r2SCAN run on 4H-carborundum, point defect Zn_C, substitutional site 2b, coordination number 4 with Si ligands, mean bond length at the site 1.88 Å (remark: this charge state isn't settled) finished: distance from the Zn atom to its nearest neighbour, Si (charge +2) = 2.20 Å, displacement of the Zn atom from the lattice site (charge +2) = 0.08 Å, distance from the Zn atom to its nearest neighbour, Si (charge 0) = 2.12 Å, displacement of the Zn atom from the lattice site (charge 0) = 0.07 Å
HSE06 run on FeSi-type ruthenium monosilicide (P2_13, no. 198), point defect Zn_i finished: distance from the Zn atom to its nearest neighbour, Si (charge +2) = 2.14 Å, distance from the Zn atom to its nearest neighbour, Si (charge +1) = 2.14 Å, distance from the Zn atom to its nearest neighbour, Si (charge 0) = 2.14 Å
HSE06 run on zinc-blende GeSi, point defect Zn_Ge finished: distance from the Zn atom to its nearest neighbour, Si (charge 0) = 2.32 Å, displacement of the Zn atom from the lattice site (charge 0) = 0.06 Å, distance from the Zn atom to its nearest neighbour, Si (charge -1) = 2.33 Å, displacement of the Zn atom from the lattice site (charge -1) = 0.01 Å, distance from the Zn atom to its nearest neighbour, Si (charge -2) = 2.33 Å, displacement of the Zn atom from the lattice site (charge -2) = 0.04 Å